Computed values

* AsNaO₄Tl₂ (P2₁/m): r2SCAN formation energy -1.4 eV per atom
* NaO₆TaTe (P3̄1c): r2SCAN mean Bader charge (Na) 0.91 e, mean Bader charge (Ta) 3.02 e, mean Bader charge (Te) 3.44 e, mean Bader charge (O) -1.23 e
* AsSc₈Se₃Te₄ (R3̄m): r2SCAN mean Bader basin volume (Sc) 12.0 Å³, mean Bader basin volume (As) 31.0 Å³, mean Bader basin volume (Te) 37.3 Å³, mean Bader basin volume (Se) 29.9 Å³
* Ca₆PtAs₂ (calcium platinum arsenide) (P6̄2m): r²SCAN+rVV10 net spin moment (with spin-orbit coupling) 0.50 μB per formula unit